Relaxed structures from a DFT study of CH2 adsorbed on Al/Cu-terminated η2-CuAl(001) (axes b < c < a)

They can include metastable forms and reference structures, such as a clean host or a free molecule. Learned potentials proposed many of the starting structures, and made any amorphous part.

A slab (Al60CCu55H2), relaxed in rev-vdW-DF2 with the first 80 atoms held:
118
Lattice="11.861 0 0 -5.7262 10.3872 0 0 0 27.5" pbc="T T F"
Al 3.222 1.439 6
Cu 5.719 1.651 6.026
Al -0.295 3.516 6
Cu 2.202 3.728 6.026
Al 8.048 5.594 6
Cu -1.315 5.806 6.026
Al 4.531 7.671 6
Cu 7.028 7.883 6.026
Al 1.013 9.749 6
Cu 3.511 9.961 6.026
Al 8.217 1.863 6.053
Al 4.699 3.94 6.053
Al 1.182 6.018 6.053
Al -2.335 8.095 6.053
Al 6.008 10.173 6.053
Cu 1.074 1.818 7.314
Cu 9.417 3.895 7.314
Cu 5.9 5.973 7.314
Cu 2.382 8.05 7.314
Cu -1.135 10.128 7.314
Cu 10.333 1.429 7.399
Cu 6.815 3.507 7.399
Cu 3.298 5.584 7.399
Cu -0.219 7.662 7.399
Cu -3.737 9.739 7.399
Al 5.745 1.694 8.638
Al 2.228 3.772 8.638
Al -1.29 5.849 8.638
Al 7.054 7.926 8.638
Al 3.536 10.004 8.638
Al 2.954 0.985 8.86
Al -0.563 3.063 8.86
Al 7.78 5.14 8.86
Al 4.263 7.217 8.86
Al 0.745 9.295 8.86
Al 0.163 0.276 9.083
Al 8.507 2.353 9.083
Al 4.989 4.431 9.083
Al 1.472 6.508 9.083
Al -2.046 8.586 9.083
Cu 7.436 0.541 10.321
Cu 3.919 2.618 10.321
Cu 0.401 4.696 10.321
Cu -3.116 6.773 10.321
Cu 5.227 8.851 10.321
Cu 4.834 0.152 10.406
Cu 1.317 2.229 10.406
Cu -2.201 4.307 10.406
Cu 6.143 6.384 10.406
Cu 2.625 8.462 10.406
Al 9.552 0.107 11.668
Cu 0.189 0.319 11.694
Al 2.686 0.531 11.72
Al 6.035 2.185 11.668
Cu 8.532 2.397 11.694
Al -0.832 2.608 11.72
Al 2.517 4.262 11.668
Cu 5.015 4.474 11.694
Al 7.512 4.686 11.72
Al -1 6.34 11.668
Cu 1.497 6.551 11.694
Al 3.995 6.763 11.72
Al -4.518 8.417 11.668
Cu -2.02 8.629 11.694
Al 0.477 8.841 11.72
Cu 7.404 0.486 12.982
Cu 3.886 2.564 12.982
Cu 0.369 4.641 12.982
Cu -3.148 6.718 12.982
Cu 5.195 8.796 12.982
Cu 4.802 0.097 13.067
Cu 1.284 2.175 13.067
Cu -2.233 4.252 13.067
Cu 6.111 6.33 13.067
Cu 2.593 8.407 13.067
Al 0.214 0.362 14.305
Al 8.557 2.44 14.305
Al 5.04 4.517 14.305
Al 1.523 6.595 14.305
Al -1.995 8.672 14.305
Al 5.788 1.756 14.532
Al 2.275 3.842 14.535
Al -1.208 5.913 14.507
Al 3.58 10.071 14.53
Al 7.018 7.943 14.613
Al 2.997 1.052 14.722
Al 7.818 5.133 14.706
Al -0.534 3.103 14.752
Al 4.25 7.289 14.765
Al 0.762 9.333 14.772
Cu -2.899 7.129 15.945
Cu -3.791 9.631 15.916
Cu 10.241 1.286 16.071
Cu 6.722 3.361 16.069
Cu 3.238 5.449 16.087
Cu -0.378 7.545 16.129
Cu 7.662 0.951 16.189
Cu 4.189 3.054 16.186
Cu 0.665 5.133 16.173
Cu 5.536 9.283 16.243
Al 0.589 0.964 17.108
Al 8.915 3.067 17.114
Al 5.468 5.209 17.126
Al 1.891 7.22 17.107
Cu 3.024 1.108 17.207
Cu -0.477 3.219 17.249
Cu 7.879 5.305 17.193
Al 5.43 1.181 17.26
Al 2.004 3.37 17.297
Al -1.532 5.493 17.276
Cu 4.427 7.393 17.28
Cu 0.758 9.399 17.295
Al 3.296 9.603 17.298
Al 7.116 7.74 17.648
Al -1.954 9.028 17.602
C -3.34 8.409 18.948
H -3.028 7.591 19.622
H -3.674 9.269 19.557

A slab (Al60CCu55H2), relaxed in rev-vdW-DF2 with the first 80 atoms held:
118
Lattice="11.861 0 0 -5.7262 10.3872 0 0 0 27.5" pbc="T T F"
Al 3.222 1.439 6
Cu 5.719 1.651 6.026
Al -0.295 3.516 6
Cu 2.202 3.728 6.026
Al 8.048 5.594 6
Cu -1.315 5.806 6.026
Al 4.531 7.671 6
Cu 7.028 7.883 6.026
Al 1.013 9.749 6
Cu 3.511 9.961 6.026
Al 8.217 1.863 6.053
Al 4.699 3.94 6.053
Al 1.182 6.018 6.053
Al -2.335 8.095 6.053
Al 6.008 10.173 6.053
Cu 1.074 1.818 7.314
Cu 9.417 3.895 7.314
Cu 5.9 5.973 7.314
Cu 2.382 8.05 7.314
Cu -1.135 10.128 7.314
Cu 10.333 1.429 7.399
Cu 6.815 3.507 7.399
Cu 3.298 5.584 7.399
Cu -0.219 7.662 7.399
Cu -3.737 9.739 7.399
Al 5.745 1.694 8.638
Al 2.228 3.772 8.638
Al -1.29 5.849 8.638
Al 7.054 7.926 8.638
Al 3.536 10.004 8.638
Al 2.954 0.985 8.86
Al -0.563 3.063 8.86
Al 7.78 5.14 8.86
Al 4.263 7.217 8.86
Al 0.745 9.295 8.86
Al 0.163 0.276 9.083
Al 8.507 2.353 9.083
Al 4.989 4.431 9.083
Al 1.472 6.508 9.083
Al -2.046 8.586 9.083
Cu 7.436 0.541 10.321
Cu 3.919 2.618 10.321
Cu 0.401 4.696 10.321
Cu -3.116 6.773 10.321
Cu 5.227 8.851 10.321
Cu 4.834 0.152 10.406
Cu 1.317 2.229 10.406
Cu -2.201 4.307 10.406
Cu 6.143 6.384 10.406
Cu 2.625 8.462 10.406
Al 9.552 0.107 11.668
Cu 0.189 0.319 11.694
Al 2.686 0.531 11.72
Al 6.035 2.185 11.668
Cu 8.532 2.397 11.694
Al -0.832 2.608 11.72
Al 2.517 4.262 11.668
Cu 5.015 4.474 11.694
Al 7.512 4.686 11.72
Al -1 6.34 11.668
Cu 1.497 6.551 11.694
Al 3.995 6.763 11.72
Al -4.518 8.417 11.668
Cu -2.02 8.629 11.694
Al 0.477 8.841 11.72
Cu 7.404 0.486 12.982
Cu 3.886 2.564 12.982
Cu 0.369 4.641 12.982
Cu -3.148 6.718 12.982
Cu 5.195 8.796 12.982
Cu 4.802 0.097 13.067
Cu 1.284 2.175 13.067
Cu -2.233 4.252 13.067
Cu 6.111 6.33 13.067
Cu 2.593 8.407 13.067
Al 0.214 0.362 14.305
Al 8.557 2.44 14.305
Al 5.04 4.517 14.305
Al 1.523 6.595 14.305
Al -1.995 8.672 14.305
Al 2.263 3.831 14.534
Al -1.25 5.925 14.53
Al 7.101 7.997 14.529
Al 3.57 10.063 14.535
Al 5.777 1.747 14.558
Al 2.99 1.004 14.711
Al 0.743 9.334 14.708
Al -0.533 3.115 14.752
Al 7.814 5.198 14.773
Al 4.294 7.269 14.752
Cu 10.251 1.298 16.057
Cu 6.74 3.377 16.097
Cu 3.225 5.448 16.057
Cu -0.31 7.537 16.076
Cu -3.801 9.599 16.074
Cu 7.7 0.989 16.178
Cu 4.184 3.065 16.176
Cu 0.651 5.136 16.162
Cu -2.86 7.205 16.2
Cu 5.493 9.281 16.161
Cu 2.96 1.199 17.147
Al 8.937 3.066 17.143
Al 5.407 5.15 17.143
Cu 0.935 9.401 17.142
Al 0.547 0.964 17.152
Al 1.892 7.175 17.151
Cu -0.46 3.216 17.264
Al 2.008 3.442 17.339
Cu 7.875 5.298 17.285
Al -1.507 5.469 17.32
Cu 4.35 7.38 17.263
Al 6.827 7.552 17.319
Al -1.7 9.17 17.309
Al 3.357 9.652 17.34
Al 5.596 1.44 17.384
C 4.785 0.091 18.653
H 4.018 0.532 19.32
H -0.183 10.017 19.317

A slab (Al60CCu55H2), relaxed in rev-vdW-DF2 with the first 80 atoms held:
118
Lattice="11.861 0 0 -5.7262 10.3872 0 0 0 27.5" pbc="T T F"
Al 3.222 1.439 6
Cu 5.719 1.651 6.026
Al -0.295 3.516 6
Cu 2.202 3.728 6.026
Al 8.048 5.594 6
Cu -1.315 5.806 6.026
Al 4.531 7.671 6
Cu 7.028 7.883 6.026
Al 1.013 9.749 6
Cu 3.511 9.961 6.026
Al 8.217 1.863 6.053
Al 4.699 3.94 6.053
Al 1.182 6.018 6.053
Al -2.335 8.095 6.053
Al 6.008 10.173 6.053
Cu 1.074 1.818 7.314
Cu 9.417 3.895 7.314
Cu 5.9 5.973 7.314
Cu 2.382 8.05 7.314
Cu -1.135 10.128 7.314
Cu 10.333 1.429 7.399
Cu 6.815 3.507 7.399
Cu 3.298 5.584 7.399
Cu -0.219 7.662 7.399
Cu -3.737 9.739 7.399
Al 5.745 1.694 8.638
Al 2.228 3.772 8.638
Al -1.29 5.849 8.638
Al 7.054 7.926 8.638
Al 3.536 10.004 8.638
Al 2.954 0.985 8.86
Al -0.563 3.063 8.86
Al 7.78 5.14 8.86
Al 4.263 7.217 8.86
Al 0.745 9.295 8.86
Al 0.163 0.276 9.083
Al 8.507 2.353 9.083
Al 4.989 4.431 9.083
Al 1.472 6.508 9.083
Al -2.046 8.586 9.083
Cu 7.436 0.541 10.321
Cu 3.919 2.618 10.321
Cu 0.401 4.696 10.321
Cu -3.116 6.773 10.321
Cu 5.227 8.851 10.321
Cu 4.834 0.152 10.406
Cu 1.317 2.229 10.406
Cu -2.201 4.307 10.406
Cu 6.143 6.384 10.406
Cu 2.625 8.462 10.406
Al 9.552 0.107 11.668
Cu 0.189 0.319 11.694
Al 2.686 0.531 11.72
Al 6.035 2.185 11.668
Cu 8.532 2.397 11.694
Al -0.832 2.608 11.72
Al 2.517 4.262 11.668
Cu 5.015 4.474 11.694
Al 7.512 4.686 11.72
Al -1 6.34 11.668
Cu 1.497 6.551 11.694
Al 3.995 6.763 11.72
Al -4.518 8.417 11.668
Cu -2.02 8.629 11.694
Al 0.477 8.841 11.72
Cu 7.404 0.486 12.982
Cu 3.886 2.564 12.982
Cu 0.369 4.641 12.982
Cu -3.148 6.718 12.982
Cu 5.195 8.796 12.982
Cu 4.802 0.097 13.067
Cu 1.284 2.175 13.067
Cu -2.233 4.252 13.067
Cu 6.111 6.33 13.067
Cu 2.593 8.407 13.067
Al 0.214 0.362 14.305
Al 8.557 2.44 14.305
Al 5.04 4.517 14.305
Al 1.523 6.595 14.305
Al -1.995 8.672 14.305
Al 5.791 1.767 14.525
Al -1.261 5.946 14.498
Al 7.089 7.994 14.522
Al 3.577 10.079 14.536
Al 2.237 3.769 14.616
Al 3.015 0.999 14.736
Al -0.556 3.144 14.832
Al 7.816 5.192 14.756
Al 4.288 7.267 14.759
Al 0.78 9.338 14.759
Cu 0.639 5.107 16.039
Cu 10.254 1.304 16.089
Cu 6.74 3.372 16.067
Cu 3.199 5.443 16.079
Cu -0.309 7.512 16.1
Cu -3.826 9.593 16.058
Cu 7.688 0.982 16.181
Cu 4.181 3.074 16.192
Cu -2.866 7.214 16.168
Cu 5.482 9.295 16.176
Al 0.611 1.037 17.093
Al 8.929 3.064 17.148
Al 5.415 5.152 17.121
Al 1.883 7.212 17.132
Al -1.633 9.326 17.106
Cu 3.027 1.166 17.227
Al 5.501 1.319 17.309
Cu 7.876 5.298 17.261
Al -1.514 5.462 17.267
Cu 4.351 7.377 17.262
Al 6.824 7.546 17.301
Cu 0.831 9.453 17.264
Al 3.304 9.619 17.308
Cu -0.478 3.25 17.428
Al 2.127 3.479 17.579
C 0.792 3.832 18.945
H 0.637 4.861 19.298
H 0.721 3.115 19.777

A slab (Al60CCu55H2), relaxed in rev-vdW-DF2 with the first 80 atoms held:
118
Lattice="11.861 0 0 -5.7262 10.3872 0 0 0 27.5" pbc="T T F"
Al 3.222 1.439 6
Cu 5.719 1.651 6.026
Al -0.295 3.516 6
Cu 2.202 3.728 6.026
Al 8.048 5.594 6
Cu -1.315 5.806 6.026
Al 4.531 7.671 6
Cu 7.028 7.883 6.026
Al 1.013 9.749 6
Cu 3.511 9.961 6.026
Al 8.217 1.863 6.053
Al 4.699 3.94 6.053
Al 1.182 6.018 6.053
Al -2.335 8.095 6.053
Al 6.008 10.173 6.053
Cu 1.074 1.818 7.314
Cu 9.417 3.895 7.314
Cu 5.9 5.973 7.314
Cu 2.382 8.05 7.314
Cu -1.135 10.128 7.314
Cu 10.333 1.429 7.399
Cu 6.815 3.507 7.399
Cu 3.298 5.584 7.399
Cu -0.219 7.662 7.399
Cu -3.737 9.739 7.399
Al 5.745 1.694 8.638
Al 2.228 3.772 8.638
Al -1.29 5.849 8.638
Al 7.054 7.926 8.638
Al 3.536 10.004 8.638
Al 2.954 0.985 8.86
Al -0.563 3.063 8.86
Al 7.78 5.14 8.86
Al 4.263 7.217 8.86
Al 0.745 9.295 8.86
Al 0.163 0.276 9.083
Al 8.507 2.353 9.083
Al 4.989 4.431 9.083
Al 1.472 6.508 9.083
Al -2.046 8.586 9.083
Cu 7.436 0.541 10.321
Cu 3.919 2.618 10.321
Cu 0.401 4.696 10.321
Cu -3.116 6.773 10.321
Cu 5.227 8.851 10.321
Cu 4.834 0.152 10.406
Cu 1.317 2.229 10.406
Cu -2.201 4.307 10.406
Cu 6.143 6.384 10.406
Cu 2.625 8.462 10.406
Al 9.552 0.107 11.668
Cu 0.189 0.319 11.694
Al 2.686 0.531 11.72
Al 6.035 2.185 11.668
Cu 8.532 2.397 11.694
Al -0.832 2.608 11.72
Al 2.517 4.262 11.668
Cu 5.015 4.474 11.694
Al 7.512 4.686 11.72
Al -1 6.34 11.668
Cu 1.497 6.551 11.694
Al 3.995 6.763 11.72
Al -4.518 8.417 11.668
Cu -2.02 8.629 11.694
Al 0.477 8.841 11.72
Cu 7.404 0.486 12.982
Cu 3.886 2.564 12.982
Cu 0.369 4.641 12.982
Cu -3.148 6.718 12.982
Cu 5.195 8.796 12.982
Cu 4.802 0.097 13.067
Cu 1.284 2.175 13.067
Cu -2.233 4.252 13.067
Cu 6.111 6.33 13.067
Cu 2.593 8.407 13.067
Al 0.214 0.362 14.305
Al 8.557 2.44 14.305
Al 5.04 4.517 14.305
Al 1.523 6.595 14.305
Al -1.995 8.672 14.305
Al -1.232 5.921 14.526
Al 7.086 7.981 14.54
Al 3.572 10.09 14.526
Al 5.801 1.687 14.594
Al 2.194 3.818 14.593
Al 2.962 1 14.707
Al -0.566 3.142 14.782
Al 7.809 5.183 14.754
Al 4.286 7.264 14.754
Al 0.816 9.331 14.782
Cu 4.137 2.988 15.87
Cu 10.241 1.304 16.075
Cu 6.711 3.368 16.095
Cu 3.228 5.426 16.095
Cu -0.284 7.52 16.075
Cu -3.825 9.589 16.073
Cu -2.839 7.207 16.168
Cu 5.474 9.303 16.168
Cu 7.665 1.039 16.289
Cu 0.728 5.136 16.289
Al 5.45 5.21 17.049
Al 0.579 1.004 17.113
Al 8.965 3.1 17.127
Al 1.905 7.269 17.128
Al -1.608 9.3 17.114
Cu 3.032 1.114 17.17
Cu -0.387 3.218 17.304
Cu 7.896 5.308 17.26
Al -1.483 5.461 17.311
Cu 4.354 7.4 17.26
Al 6.846 7.574 17.319
Cu 0.798 9.524 17.305
Al 3.291 9.647 17.311
Al 2.158 3.36 17.549
Al 5.422 1.432 17.55
C 3.784 2.38 18.64
H 4.34 3.329 18.743
H 3.552 1.986 19.642
